Simulation summary

At the r2SCAN+U level, V3(PO4)2 [P21/c] shows a V/N of 13 Å^3/atom.

At the r2SCAN+rVV10 level, TlPuCl<sub>4</sub> [C2/c] shows a calculated bandgap energy of 0.9 eV.

According to DFT (r2SCAN), NiIrGa [C2/m] has an average Bader charge of Ni of 0.13 e, an average Bader charge of Ir of -0.84 e and an average Bader charge of Ga of 0.71 e.

At the DFT (r2SCAN) level, monoclinic TaCuTe2 [P21/m] shows a Te 5p orbital occupancy per atom of 4.4 and a mean energy of the filled tellurium 5p states measured from the Fermi level of -3.81 eV.

According to DFT (r2SCAN), Li<sub>2</sub>CeSc<sub>2</sub>Se<sub>6</sub> [C2/m] has a hull distance of 54 meV per atom, a cohesive energy of the solid of 4.56 eV per atom and a crystal density of 4.56 g/cm³.

According to DFT (r2SCAN), SrNb<sub>5</sub>Se<sub>8</sub> [C2/m] has a B<sub>0</sub> of 85 GPa.

At the DFT (r2SCAN) level, La<sub>2</sub>YSi<sub>2</sub> [P4/mbm] shows an Im ε<sub>inter</sub> at ħω = 0.5 eV of 27, an Im ε<sub>inter</sub> at ħω = 0.75 eV of 24, an Im ε<sub>inter</sub> at ħω = 1 eV of 22, an Im ε<sub>inter</sub> at ħω = 1.25 eV of 34, an Im ε<sub>inter</sub> at ħω = 1.5 eV of 22 and an Im ε<sub>inter</sub> at ħω = 2 eV of 17.

According to DFT (r2SCAN), PaRu<sub>3</sub>Ga<sub>2</sub> [P-3m1] has a Pa 6d orbital occupancy per atom of 3.2, a mean energy of the filled protactinium 6d states measured from the Fermi level of -3.71 eV, a Pa 5f orbital occupancy per atom of 1.7, a mean energy of the filled protactinium 5f states measured from the Fermi level of -2.14 eV, a Ru 4d orbital occupancy per atom of 7.3 and a mean energy of the filled ruthenium 4d states measured from the Fermi level of -2.49 eV.

At the r2SCAN shifted to the HSE06 gap + SOC level, AcHICl [R3m] shows an E<sub>onset</sub> (direct absorption, α = 1/μm) of 4.67 eV, a calculated absorption threshold measured from the band-gap energy of 0.08 eV, an E<sub>onset</sub> (direct absorption, α = 10/μm) of 4.97 eV, a linear absorption coefficient (direct transitions, 589 nm) of 0.00 per μm and an ideal solar cell efficiency for a 0.5 μm thick absorber with direct absorption only of 0.0 %.

At the DFT (r2SCAN) level, Hf<sub>4</sub>MnCo<sub>3</sub> [Pmmm] shows a formation energy of -0.3 eV per atom.

At the DFT (r2SCAN) level, Cs2Zn3PuF12 [R-3m] shows a shortest Zn–F distance of 1.97 Å, a shortest Pu–F distance of 2.19 Å and a shortest Cs–F distance of 3.11 Å.

According to DFT (r2SCAN), RbAcW2O8 [C2/m] has a hull distance of 0.0 meV per atom, a cohesive energy of the solid of 6.36 eV per atom, a crystal density of 7.26 g/cm³ and a DFT+SOC formation energy of -2.768 eV per atom.

According to r2SCAN+U shifted to the HSE06 gap, Mg<sub>2</sub>Cr<sub>3</sub>O<sub>8</sub> [P6<sub>3</sub>mc] has a refractive index n (λ → ∞) of 2.34, an optical permittivity ε<sub>opt</sub> of 5.47, a real part of the complex refractive index at 589 nm of 2.80, a static electronic birefringence of 0.398, a refractive-index anisotropy at 589 nm of 0.702 and an E<sub>onset</sub> (direct absorption, α = 1/μm) of 2.15 eV.

According to DFT (r2SCAN), Hf<sub>2</sub>TiAlN [P4/mmm] has a formation energy of -1.0 eV per atom.

At the r2SCAN+rVV10 level, TiTeS [P2<sub>1</sub>/m] shows an unscreened free-carrier plasma energy ħω_p of 1.76 eV, a minimum unscreened plasma energy over polarizations of 0.68 eV, a lowest plasmon frequency of 6.51 eV, a solar absorptivity of the opaque material of 57 %, a fraction of daylight transmitted by a 10-nm-thick film of 48 % and a spectral extent of optical hyperbolicity of 0.00 eV.

According to r2SCAN+rVV10, C<sub>8</sub>H<sub>5</sub>Cl<sub>2</sub>NO [P2<sub>1</sub>/c] has a calculated minimum direct band gap of 2.65 eV.